DFT results

[AM05] Zn3Hg5Se4Te4 (Cm): V/N = 30.0 Å^3/atom